{"formula": "LiRuO3", "sg": "#167", "case": "(11-20) slab, 5.1 Å thin film", "xc": "GGA-PBEsol", "surface energy σ [J m-2]": 1.22}
{"formula": "KPdH", "sg": "#63", "case": "(100) slab, 13.6 Å thin film", "xc": "HSE", "surface energy σ [J m-2]": 0.31}
{"formula": "ScHfRuCo", "sg": "P4mm", "case": "(110) surface, 4.5 Å film", "xc": "GGA-PBEsol", "surface energy σ [J m-2]": 2.08}
{"formula": "Mg3AuZn2", "sg": "#123", "case": "(110) slab, 4.7 Å thin film", "xc": "HSE", "remark": "doubtful: it includes the strain energy of another functional's geometry", "surface energy σ [J m-2]": 0.73}
{"formula": "LuSeO3Cl", "sg": "Pnma", "case": "(010) surface, 3.4 Å film", "xc": "GGA-PBEsol", "surface energy σ [J m-2]": 0.47}
{"formula": "Y2Rh2In", "sg": "#71", "case": "(010) slab, 5.8 Å thin film", "xc": "vdW-DF3-opt1", "remark": "doubtful: it includes the strain energy of another functional's geometry", "surface energy σ [J m-2]": 1.58}
{"formula": "TiAu2Al", "sg": "#123", "case": "(110) slab, 4.3 Å thin film", "xc": "DFT-LDA", "remark": "doubtful: it includes the strain energy of another functional's geometry", "surface energy σ [J m-2]": 1.40}
{"formula": "BeZnS2", "sg": "#8", "case": "(010) slab, 5.4 Å thin film", "xc": "HSE", "surface energy σ [J m-2]": 0.55}
{"formula": "RbCl2", "sg": "#139", "case": "(100) slab, 11.2 Å thin film", "xc": "DFT-LDA", "remark": "doubtful: it includes the strain energy of another functional's geometry", "surface energy σ [J m-2]": 0.25}
{"formula": "Ba2N2F", "sg": "#15", "case": "(010) slab, 6.2 Å thin film", "xc": "PET-MAD-S 1.6 (machine-learned potential)", "surface energy σ [J m-2]": 0.61}
{"formula": "Sc4AsS3", "sg": "#139", "case": "(100) slab, 10.4 Å thin film", "xc": "WC", "remark": "doubtful: it includes the strain energy of another functional's geometry", "surface energy σ [J m-2]": 0.74}
{"formula": "BeHfSi", "sg": "#194", "case": "(11-20) slab, 3.7 Å thin film", "xc": "LAK", "remark": "doubtful: it includes the strain energy of another functional's geometry", "surface energy σ [J m-2]": 2.32}
{"formula": "Hf2Zr3C2N3", "sg": "#139", "case": "(110) slab, 9.2 Å thin film", "xc": "PET-OMat-S (machine-learned potential)", "surface energy σ [J m-2]": 1.30}
{"formula": "Cd3HgZnS5", "sg": "#160", "case": "(11-20) slab, 8.1 Å thin film", "xc": "r²SCAN", "surface energy σ [J m-2]": 0.38}
{"formula": "FrZnAs", "sg": "P-6m2", "case": "(11-20) surface, 10.6 Å film", "xc": "r²SCAN", "surface energy σ [J m-2]": 0.29}
{"formula": "TiW3", "sg": "#166", "case": "(0001) slab, 3.7 Å thin film", "xc": "HSE", "remark": "doubtful: it includes the strain energy of another functional's geometry", "surface energy σ [J m-2]": 3.28}